Calculated properties

Zn2NI (Pnma) by r2SCAN+rVV10 -> computed band-gap energy 2.34 eV
silver palladium titanium oxide Ag2PdTiO6 (C2/m) by hybrid DFT (HSE06) -> computed band-gap energy 1.62 eV